First-principles data

| Compound | Space group | Theory | Result |
|---|---|---|---|
| Ag₂SbTe₃ | Immm, No. 71 | r2SCAN+rVV10 | Drude plasma energy ħΩ_p 4.51 eV; √⟨v_F²⟩ 6.43 ×10⁵ m/s; resistivity–mean free path product (ρλ) 16.4 ×10⁻¹⁶ Ω m²; minimum plasma frequency 3.86 eV; ωp,max 5.21 eV; electrical resistivity times electron mean free path (ρ·λ) for transport along the best axis 13.0 ×10⁻¹⁶ Ω m² |
| Eu₂YbNbO₆ | P2₁/c, No. 14 | r²SCAN | nearest-neighbour bond length d(Nb–O) 2.00 Å; nearest-neighbour bond length d(Yb–O) 2.25 Å; nearest-neighbour bond length d(Eu–O) 2.42 Å |